First-principles data

ordered Mg0.5Zn0.5TaPt2 (R-3m) / optB88-vdW / electronic density of states near the Fermi level (within about 0.2 eV): 0.661 states/eV per atom